## Cu1 F6 Si1 in P$\bar{1}$
r2SCAN meta-GGA results
largest spin moment on one atom: 0.820 μB